DFT results

With r²SCAN, we obtain for a near-interface Ge dangling-bond defect backed by one Ge and two Si at SiO2 on relaxed Si0.25Ge0.75(001) (0.9 Å into the Si0.25Ge0.75 from interface 1, total charge +1, reaction: Ge-H + H on an anion → bare Ge + H2) (remark: one path at one site in one model; the reactants have a lower arrangement; the same calculation in HSE06 missed its lab check) a reactant-state energy relative to the separated neutral dangling bond, H2 gas molecule and hole at the top of the Si0.25Ge0.75 valence band of 0.84 eV.